reaction Ru(tmm)(CO)3* → Ru(CH2C(CH)CH2)(CO)3* + H* on Al-terminated RuAl(100) precovered with 5.0 C2H5 per nm², 1.61 nm² cell, tmm: trimethylenemethane by harmonic transition-state theory on RPBE//rev-vdW-DF2 (remark: may be too fast, as any rise to the separated fragments isn't counted) → common logarithm of the reaction probability per surface collision from the gas phase at 300 °C, layer blocking not included -46.3
bare (111)-oriented palladium surface, ordered monolayer of the thiol C12H26S (R-SH → RS* + ½ H2, R = dodecyl), grafting density 4.36 molecules/nm², 2 per simulation cell by optB88-vdW on rev-vdW-DF2 geometries (remark: this kind of calculation missed its lab check; r2SCAN+rVV10's magnetism here may be an artefact; such changes were mostly too negative; noisy by about 0.05 eV) → ΔWF upon coating -1.66 eV
[Pb(C2H7O7P2)(H2O)4]⁺ = [Pb(C2H6O7P2)(H2O)3] + H2O + H⁺ (aqueous), ligand, in any protonation state: 1-hydroxyethane-1,1-diphosphonate by ωB97M-V/SMD//B3LYP-D4 with 12 explicit outer waters (remark: this method missed its lab check; the method's mean absolute error on like measurements is 1.6 log units) → acid ionization constant (pK_a) at 25 °C 1.5, ΔG° of reaction at 25 °C 8.6 kJ mol⁻¹
Mg interstitial in a-Ti47N33O20, relaxation started from the biggest holes in the network, averaged over sites by RPBE on r2SCAN geometries (remark: not checked against measurements; a learned potential made the glass; the glass settled further at some sites) → heat of solution relative to bulk Mg 0.25 eV